{"compound": "adlayer of Me-amd on Si-terminated CoSi2(111)", "system": "1.49 nm² cell, Me-amd: N,N'-dimethylacetamidinate", "method": "rev-vdW-DF2", "Φ(θ = 2.7 nm⁻²) [eV]": 2.35, "average QTAIM (Bader) charge per adsorbate at 2.7 nm⁻² [e]": -0.78, "Φ(θ = 3.4 nm⁻²) [eV]": 2.04, "average QTAIM (Bader) charge per adsorbate at 3.4 nm⁻² [e]": -0.83}